Calculated properties

formula, space group, case, functional, result
Li4In, R-3m, compare: mixture, RPBE, GGA-RPBE atomic volume 19.32 Å³ per atom; formation energy computed using the RPBE functional -0.203 eV/atom
RbLuTe2, P-3m1, -, r²SCAN+rVV10, heat of formation -1.5 eV/atom